Crystal & Symmetry & System & Method & Average DOS within approximately ±0.4 eV of the Fermi level [states/eV per atom] \\
\hline
MoW$_2$TaSe$_8$ & P$\bar{6}$m2 & neutral Se-site vacancy (site 1 of 4), 36 atoms/cell & r2SCAN+rVV10 & 0.249 \\